Simulation summary

## junction between InAs$_{1-x}$P$_{x}$ (x = 0.125) and InAs$_{1-x}$P$_{x}$ (x = 0.875), (001) orientation, at the in-plane lattice constant of InAs$_{0.375}$P$_{0.625}$
HSE06+SOC results
conduction band offset E$_{c}$(second layer) − E$_{c}$(first layer): 0.346 eV
valence band offset E$_{v}$(first layer) − E$_{v}$(second layer): 0.362 eV
theoretical band gap of the first layer: 0.438 eV
theoretical band gap of the second layer: 1.15 eV

## orthorhombic YF$_{3}$ (111) covered by cubic CdTe (110)
r²SCAN+rVV10 with HSE06 band edges results
valence band offset E$_{v}$(film) − E$_{v}$(substrate): 4.95 eV
conduction band offset E$_{c}$(film) − E$_{c}$(substrate): -4.08 eV

## P63/mmc Nb2AlC(0001) on P63/m Ba4Ta2O9(10-10), fit 2
r²SCAN+rVV10 results
remark: this method failed a lab check: work of separation
W$_{sep}$: 0.866 J/m^2

## Fm-3m CoSi2(111) on R-3m Sb2Te2Se(0001)
r²SCAN+rVV10 results
shortest nearest-neighbour distance across the interface: 3.13 Å
interface dipole barrier: 0.537 eV

## P63/mmc Sr(10-10) on F-43m CdS(111)A
r²SCAN+rVV10 results
shortest nearest-neighbour distance across the interface: 2.73 Å
interface dipole barrier: -2.34 eV

## face-centered cubic Rh (111)/tetragonal Zr$_{2}$Ni (110) interface
r²SCAN+rVV10 results
W$_{sep}$: 5.85 J/m^2
shortest nearest-neighbour distance across the interface: 2.53 Å
work function of the film minus that of the substrate: 1.78 eV

## cubic HfO$_{2}$ (110) covered by hexagonal GaN (11$\bar{2}$0), lattice match 3
r²SCAN+rVV10 with HSE06 band edges results
valence band offset E$_{v}$(film) − E$_{v}$(substrate): 1.56 eV
conduction band offset E$_{c}$(film) − E$_{c}$(substrate): -0.675 eV
observed: the interface of GaN with HfO2: valence band offset = 0.5 eV (GaN's edge is the higher, ALD film, XPS), conduction band offset = 1 eV (HfO2's edge is the higher, plasma-enhanced ALD film, in situ XPS/UPS)

## tetragonal Nb$_{3}$B$_{2}$ (110)/orthorhombic Bi$_{2}$SiO$_{5}$ (110) interface
r²SCAN+rVV10 results
shortest nearest-neighbour distance across the interface: 1.99 Å
interface dipole barrier: 1.86 eV

## Sr0.5Pb0.5Sn0.5Ti0.5O3/Ba0.5Sr0.5TiO3 on K0.5Ag0.5NbO3(001)
a dielectric-dependent hybrid+SOC results
remark: this method failed a lab check: barrier for electrons
conduction band offset E$_{c}$(second layer) − E$_{c}$(first layer): -1.02 eV

## Ti$_{3}$AlC$_{4}$ in Pm$\bar{3}$m
r2SCAN results
formation enthalpy: -0.6 eV atom⁻¹

## Fm-3m RbI(100) on P63/mmc MoS2(0001)
r²SCAN+rVV10 results
W$_{sep}$: 0.234 J/m^2
shortest nearest-neighbour distance across the interface: 3.57 Å
interface dipole barrier: -0.167 eV

## rhombohedral MgAl$_{2}$Se$_{4}$ (0001)/cubic Ge (111) interface
r²SCAN+rVV10 results
W$_{sep}$: 0.469 J/m^2
shortest nearest-neighbour distance across the interface: 3.57 Å
interface dipole barrier: -0.282 eV